* an O vacancy with added H near the interface of amorphous SiO2 on amorphous InGaZnO4, 5.6 Å into the amorphous SiO2 from interface 2: HSE06 (remark: one site in one model; the passivant doesn't stay bonded at the defect; its depth differs with its charge) integrated spin density in charge state +2 1 μB, nearest-neighbor distance of the H atom, to O, charge state +2 0.991 Å, IAO charge of the H atom, charge state +2 0.43 e, highest Hirshfeld atomic spin density, on Si, q = +2 0.70 μB
* V_Ga near the interface of pseudomorphic Al0.5Ga0.5N on GaN(0001), 4.1 Å into the Al0.5Ga0.5N from interface 1, the Ga face, (0001), of GaN against Al0.5Ga0.5N, at a site bonded to 4 N: HSE06 (remark: one site in one model; the defect moves or rebonds away from this site) integrated spin density in charge state +4 1 μB, shortest N-N distance across the vacancy in charge state +4 1.26 Å, highest Hirshfeld atomic spin density, on N, q = +4 0.74 μB
* interstitial H near the SiO2/Si(111) interface, 5.2 Å into the amorphous SiO2 from interface 1, bonded to 1 H at charge +1, bonded to 1 H at charge -1: HSE06 (remark: one site in one model; its rebonding leaves an atom further out short of a bond; the defect moves or rebonds away from this site) integrated spin density in charge state 0 1 μB, shortest bond length of the H atom, to H, charge state 0 0.743 Å, IAO charge of the H atom, charge state 0 0.01 e, highest Hirshfeld atomic spin density, on Si, q = 0 0.56 μB
* near-interfacial O_i defect in an a-Al2O3/a-SiO2 stack, 2.0 Å into the amorphous Al2O3 from interface 1, bonded to 3 Al at charge +2, bonded to 4 Al at charge -2: HSE06 (remark: one site in one model; the defect moves or rebonds away from this site) integrated spin density in charge state 0 0.00 μB, nearest-neighbor distance of the O atom, to Al, charge state 0 1.736 Å, IAO charge of the O atom, charge state 0 -0.90 e